* a single Cu adatom on Cu(100) with Ti in a quarter of its top layer: RPBE (remark: not checked against measurements; the added element's arrangement is assumed) minimum activation energy for surface diffusion by hopping 0.466 eV, activation energy for adatom exchange with a surface atom 0.292 eV
* amorphous oxide with a metal composition of In:Ga:Zn = 3:1:2, O vacancy (charge +1; the missing O was bonded to 1 In, 2 Ga and 1 Zn; nearest metals In at 1.8 Å, Ga at 2.1 Å, Zn at 2.1 Å, Ga at 2.2 Å and In at 3.8 Å): HSE06 on r2SCAN geometries (remark: not checked against measurements; a learned potential made the glass; it may ionize in a larger cell; this form is never the stable one in HSE06) overall ESR hyperfine broadening from In, Ga and H nuclei (standard deviation σ) 607.3 mT, root-mean-square width of the entire electron spin resonance spectrum arising from indium, gallium and hydrogen hyperfine interactions (neglecting the nucleus that broadens it most) 24.2 mT, spin PR (fraction of the ~170-atom supercell) 0.029
* antiperovskite InLa3N, after r2SCAN structural relaxation: r2SCAN with spin–orbit coupling + Boltzmann transport with a constant mean free path (remark: the same calculation in r2SCAN missed its lab check; without dispersion, so weakly bound layers or chains may lie too far apart) single-band carrier concentration at 295 K from the absolute value of the mean R_H 2.18 ×10²² cm⁻³, Hall mobility μ_H at 295 K per nanometer of mean free path 1.15 cm² V⁻¹ s⁻¹
* *CH3CHCH → *CH3CCH + *H on the Co/Si-terminated CoSi(100) facet: rev-vdW-DF2 (remark: this method missed its lab check; a much lower path may exist) E_TS − E_IS, with the adsorbed reactant as initial state 1.35 eV
* alpha-Al2O3, nitrogen substituting for oxygen adjacent to the oxygen vacancy (N_{O}–V_{O}), charge +1, atom: N with 4 Al at 1.84 to 1.93 Å, part of the defect: HSE06 ΔSCF on r2SCAN geometries (remark: such values missed their lab check) N 1s core-level binding energy shift relative to substitutional N on the O site in charge state -1 1.54 eV
* gaseous IrF3, name: iridium trifluoride: ωB97M-V//ωB97X-D3(BJ) multiplicity of the electronic ground state 3
* C-type Dy2O3, arsenic in an interstitial position (As_{i}): HSE (remark: a lower state may be missing; this method missed its lab check) highest thermodynamically stable charge state 5 e, lowest stable defect charge state -3 e
* gas-phase reaction SiH3(NHtBu) → SiH2 + tBuNH2: PBE0-D3(BJ) imaginary frequency of the transition state (absolute value) 1553 cm⁻¹, transition-state Si-H bond length (bond being broken) 1.627 Å, transition-state Si-N bond length (bond being broken) 1.865 Å, interatomic distance between nitrogen and hydrogen in the transition state, for the bond that forms 1.371 Å
* InGaZnO4 quenched into the amorphous state at 270 K ps⁻¹, Ga atom (bonded to 4 O; 2.34 Å from the defect) at interstitial H (charge -1; as a hydroxyl; nearest metals Ga at 2.3 Å, Ga at 2.8 Å, In at 3.3 Å, In at 3.3 Å and In at 3.6 Å): LAK on r2SCAN geometries (remark: such values missed their lab check; a learned potential made the glass; metals trap two of the electrons, and in HSE06 such forms are almost never as stable as charge +1) ⁷¹Ga quadrupolar coupling constant C_Q 14.5 MHz
* (111) twin boundary in C54 TiSi2, with a the shortest axis and c the longest: GGA-PBEsol (remark: not checked against measurements) E_GB 0.912 J m⁻²
* a-TiO2 with a surface OH coverage of 4.1 per nm², reaction Ru(tmm)(CO)3 → Ru(tmm)(CO)2* + CO (Ru(tmm)(CO)3 = tricarbonyl(trimethylenemethane)ruthenium) at a full inhibitor layer of ethanol (bound by EtOH + OH* → C2H5O* + H2O; 4.1 per nm²), less one molecule per cell,, simulation cell cross-section 1.46 nm²: r2SCAN+rVV10 (remark: not checked against measurements; one patch of a glass that a learned potential made) E(adsorbed products) − E(separated reactants) 0.76 eV, net reaction energy with reactants and products at infinite separation 1.02 eV
* cubic NbC (No. 225), Al_{i} migration: HSE06 on r2SCAN geometries (remark: not checked against measurements; a hybrid on so coarse a k-mesh is unreliable in a metal) barrier to long-range 3D migration 2.44 eV
* CH3CCHCCH2 adsorbed on Sc/Si-terminated ScSi(010) (axes c < a < b): RPBE//rev-vdW-DF2 (remark: the same calculation in rev-vdW-DF2 missed its lab check) ΔE_f [CH4(g)/H2(g) reference] 6.57 eV
* ZrO2 with the monoclinic P21/c crystal structure, polar-phase (011) in-plane lattice, ε_∥ = +1%, this phase in its lowest-energy epitaxial orientation: r²SCAN (remark: not checked against measurements) ε_r^S (static, mean) 21.8, static permittivity normal to the film (at fixed strain, with its long axis in the film's plane and its twofold axis at about 45° to the film's normal) 24.2, average ion-clamped dielectric constant ε_∞ 4.91, minimum principal static dielectric constant (clamped, constant strain) 16.6, intermediate principal value of the clamped static dielectric tensor 24.2, ε_max^S (static, largest principal value) 24.7
* transition state of the gas-phase reaction Si(CH3)3(OCH3) + cyclo[NHSiH2NHSiH2] → Si(CH3)3(cyclo[NSiH2NHSiH2]) + CH3OH, singlet path; second reactant: a molecular model of a silazane ring of two Si; surface modeled: silicon nitride: ωB97X-D3(BJ) Si-O distance (breaking bond) 2.06 Å, Mayer bond order for the Si-O bond being cleaved 0.54, H-N distance (breaking bond) 1.16 Å, Mayer bond order for the H-N bond being cleaved 0.56, Si···N separation in the nascent bond 1.90 Å, MBO of the forming Si–N bond 0.73
* 12.5 cat.% Al-doped tetragonal (P42/nmc) HfO2 with charge-compensating vacancies on 3.12% of the oxygen sites and the dopants filling consecutive cation planes perpendicular to the c axis of the polar phase, no external stress, supercell composition Hf28Al4O62: LDA (remark: not checked against measurements; the tetragonal cell is distorted, and is tetragonal only on average) smallest of the three pseudocubic lattice parameters 4.973 Å, intermediate axis length of the pseudocubic unit cell 5.009 Å, longest cell edge in the pseudocubic setting 5.120 Å
* cubic AlAs, iron substituting for aluminum (Fe_{Al}): HSE (remark: this method missed its lab check on levels) zero-phonon line energy E_ZPL for capture of an electron by the defect with charge 0 1.25 eV, d_FC (electron capture, initial charge state 0) 0.13 eV, average phonon energy for electron capture in charge state 0 44 meV, Huang–Rhys factor (lower bound) for electron capture in the 0 charge state 2.9, classical activation energy for non-radiative electron capture by a centre of charge 0 2.47 eV, E_em (radiative e⁻ capture, initial charge 0) 1.12 eV
* monoclinic HfO2, lead substituting for hafnium (Pb_{Hf}), μ_tot(q = 0) = 0 μB, μ_tot(q = -1) = 1 μB: DD-r2SCAN (remark: one charge is never the lowest (negative U); the host also self-traps holes; such values missed their lab check) emission FWHM at 0 K for hole capture in charge state -1 0.60 eV
* CO2 adsorbed on Al-terminated γ-TiAl(110): optB88-vdW//rev-vdW-DF2 (remark: the same calculation in rev-vdW-DF2 missed its lab check on binding energies) G_ads (harmonic), 10 Pa, 200 °C -0.11 eV, G_ads (harmonic), 10 Pa, 300 °C 0.14 eV, G_ads (harmonic), 10 Pa, 400 °C 0.39 eV
* the gas-phase dissociation PH2(NEt2) → PH(NEt2) + H: CCSD(T)//ωB97X-D3(BJ) (remark: not checked against measurements) energy required to break the bond at T = 0 K 3.10 eV
* orthorhombic PtScGe (No. 62), relaxed using the r2SCAN functional, b the shortest axis and c the longest: r²SCAN ballistic-limit conductance per cross-sectional area, current crossing the (001) plane 0.298 ×10¹⁵ S/m², ballistic-limit conductance per cross-sectional area, current crossing the (100) plane 0.388 ×10¹⁵ S/m², ballistic-limit conductance per cross-sectional area, current crossing the (010) plane 0.564 ×10¹⁵ S/m², ballistic-limit conductance per cross-sectional area, current crossing the (110) plane 0.508 ×10¹⁵ S/m², ballistic-limit conductance per cross-sectional area, current crossing the (101) plane 0.359 ×10¹⁵ S/m², ballistic-limit conductance per cross-sectional area, current crossing the (011) plane 0.520 ×10¹⁵ S/m²
* wurtzite GaN, niobium substituting for gallium (Nb_{Ga}), q = +2, n_def = 1 × 10²⁰ cm⁻³, no scattering by free carriers: r2SCAN + T-matrix and Boltzmann transport (remark: this method missed its lab check on dopants that give free carriers; the defect's scattering is probably a little low) lattice thermal conductivity perpendicular to the c axis at 300 K 160 W m-1 K-1, κ_L ∥ c at 300 K 145 W m-1 K-1
* NiAl (Pm-3m), free-standing 1.29 nm thick (100) film, 9 atomic layers, both faces Al-terminated, with 6.1 Cl atoms/nm² adsorbed in an ordered layer on the top face, 300 K, current along [010]: RPBE on rescaled r2SCAN geometries (remark: not checked against measurements) ballistic electrical conductance per unit width with a rigid -0.2 eV shift of the Fermi level 14.4 G₀/nm, ballistic electrical conductance per unit width with a rigid -0.1 eV shift of the Fermi level 14.2 G₀/nm, ballistic electrical conductance per unit width with a rigid +0.1 eV shift of the Fermi level 15.0 G₀/nm, ballistic electrical conductance per unit width with a rigid +0.2 eV shift of the Fermi level 14.1 G₀/nm
* S_Zr defect in a free-standing 1T-ZrS2 monolayer: rev-vdW-DF2 (remark: an unsure charge correction; such values missed their lab check) (2+/0) thermodynamic transition level above the valence band edge -0.33 eV, (2+/0) thermodynamic transition level below the conduction band edge 1.47 eV, (+2/0) charge transition level relative to the vacuum level -6.92 eV